Simulation summary

the reaction TiHI3* → TiI3* + H* on Al-terminated Al3Ti(110) by optB88-vdW//rev-vdW-DF2 (remark: the same calculation in rev-vdW-DF2 missed its lab check; the saddle has no imaginary mode on a rigid slab) → ETS − EIS, with the adsorbed reactant as initial state 0.65 eV